Simulation summary

According to LAK, a free-standing 2D crystal of PbCl2 (lead chloride) has an electron affinity of 4.03 eV. At the PBE+D3(BJ) level, a free-standing 2D crystal of 3R-tungsten disulfide (5 ML) (remark: doubtful) shows an electron affinity of 3.91 eV. At the PBE+D3(BJ) level, a sheet of BiSbSeTe2 [C2/m] (2 layers) shows an electron affinity of 4.47 eV. According to DFT (LDA), the (0 1 0) surface plane of monoclinic LiSbSe2 [Cm, no. 8] (5.6 Å thick film) has an electron affinity of 4.64 eV. At the DFT (LDA) level, the (1 0 1) surface plane of rutile germanium dioxide (9.7 Å thick film) shows an electron affinity of 6.21 eV. According to PBE0@PBE, a (001) film of ZnP2 (about 14 Å thick, with Sb for the outermost P) has an electron affinity of 2.58 eV. At the HSE06@PBE level, the (11-20) surface plane of rhombohedral AlInSe3 [R3c, no. 161] (6.6 Å thick film) shows an electron affinity of 4.67 eV. At the DFT (PBEsol) level, the (11-20) surface plane of rhombohedral CdSnAs2 (cadmium tin arsenide) [R-3m, no. 166] (4.0 Å thick film) shows an electron affinity of 3.98 eV. Measurements on CdSnAs2 (I-42d) find an electron affinity of 4.9 eV. At the hybrid DFT (HSE06) level, a free-standing 2D crystal of 1T-hafnium diselenide (1-layer) shows an electron affinity of 4.79 eV. According to DFT (PBEsol), a (110) film of HgSe (about 9 Å thick) has an electron affinity of 4.75 eV. At the DFT (PBE) level, the (0 1 0) surface plane of monoclinic Sn2GeSeTe2 [P21/m, no. 11] (8.7 Å thick film) shows an electron affinity of 3.98 eV. According to DFT (PBEsol), a (10-10) slab of ZnSe (zinc selenide) (roughly 14 Å in thickness, outermost Se sites occupied by S) has an electron affinity of 4.10 eV.